Computed values

C2TaV (R-3m, rhombohedral) / PBEsol / magnetic moment 0.0 μB per atom
TlVCl3 (P63/mmc), (10-10) surface / r²SCAN+rVV10 / ionization energy 4.6 eV
PRbZn (P63/mmc, hexagonal) / r²SCAN+rVV10 / density 3.92 g/cm³ / energy above competing phases -88 meV/atom / cohesive energy 2.57 eV/atom
ZnWO4 (P2/c) / DD-r²SCANH with spin-orbit coupling / calculated band gap 5.0 eV